Simulation summary

At the GGA-PBEsol level, Ta substituting for Ti in antiperovskite Ti3InC (Pm-3m) (8.33% Ta) shows a density of states N(E) averaged over approximately E<sub>F</sub> ± 0.4 eV of 0.720 states/eV per atom.
At the GGA-PBE level, Nb<sub>Zr</sub> (15-fold site) in monoclinic PtTiZr<sub>2</sub>Si<sub>4</sub> (Pm) (doped with 25% niobium) shows a density of states N(E) averaged over approximately E<sub>F</sub> ± 0.4 eV of 0.534 states/eV per atom.
According to rev-vdW-DF2, a neutral Mo-on-Te antisite (site 3 of 3) in MoVSeTe3 (P3m1) (24-atom cell) has a density of states N(E) averaged over approximately E<sub>F</sub> ± 0.4 eV of 0.621 states/eV per atom, a spin polarization near E<sub>F</sub> of -13.28 % and a largest atomic spin magnetic moment of 0.778 μ_B.
At the r²SCAN level, the (001) surface plane of B20 NiSi (8.9 Å thick layer) shows a work function φ of 4.80 eV. Experimentally, NiSi (Pnma) has a work function of 4.82 eV.
According to DFT-LDA, the (11-20) surface plane of rhombohedral ordered In<sub>0.5</sub>Ga<sub>0.5</sub>Te (R-3m) (8.3 Å thick layer) has a work function φ of 4.81 eV.
At the r²SCAN level, C<sub>N</sub> in rhombohedral Sr<sub>2</sub>NBr (R-3m) (substitution level 1/7) shows a net spin magnetization integrated over the cell of 1 μ_B and a largest atomic spin magnetic moment of 0.326 μ_B.
According to SCAN, the (001) surface of BaSi (Cmcm) (10.4 Å film) has a work function φ of 2.49 eV.
According to r²SCAN, neutral V<sub>K</sub> (site 1 of 2) in orthorhombic Nb<sub>2</sub>TaK<sub>3</sub>O<sub>9</sub> (Amm2) (30-atom supercell, referenced to the pure elements) (remark: doubtful: it includes the strain energy of another functional's geometry) has a defect formation energy of 5.04 eV.
According to EAM (force field), the (010) surface plane of orthorhombic FeCo (Cmmm) (15.9 Å thick layer) has a surface energy per unit area of 1.77 J/m².
According to GGA-PBE, the (001) surface of TiB (Pnma) (9.1 Å film) has a surface energy per unit area of 3.08 J/m².
According to PET-OMat-S+D3(BJ) (machine-learned potential), the (010) surface plane of orthorhombic AlGaInSb<sub>3</sub> (Imm2) (8.9 Å thick layer) has a surface energy per unit area of 0.63 J/m².
According to PBE0@PBE, a (11-20) film of SrPbCl4 (about 8 Å thick ({110} on the underlying cubic axes), with Hg for the outermost Pb) has a theoretical smallest valence-to-conduction band gap at the same k-point of 4.302 eV.